- alpha-Ga<sub>2</sub>O<sub>3</sub>, As<sub>O</sub>, 1E20 defects/cm3 of charge +5, As shifted off its lattice site (interstitial-like, adjacent vacancy), phonon scattering by carriers not included: PBEsol (partly with r2SCAN force constants) + T-matrix and Boltzmann transport (remark: the same calculation in r2SCAN missed its lab check on dopants that give free carriers) average defect scattering rate of 1.5 THz phonons from mass contrast alone 0.20 ns⁻¹, average defect scattering rate of 2 THz phonons from mass contrast alone 0.71 ns⁻¹, average defect scattering rate of 3 THz phonons from mass contrast alone 5.1 ns⁻¹, average defect scattering rate of 4 THz phonons from mass contrast alone 11 ns⁻¹, average defect scattering rate of 6 THz phonons from mass contrast alone 15 ns⁻¹, average defect scattering rate of 8 THz phonons from mass contrast alone 20 ns⁻¹